SrHfO3 (P63mc), at 15 GPa by HSEsol => computed E_g 3.8 eV; vs experimental value: SrHfO3 (cubic perovskite, Pm-3m) at ambient pressure: band gap 6.1 eV
Ga₄AlNP₄ (R3m) by HISS => computed E_g 1.4 eV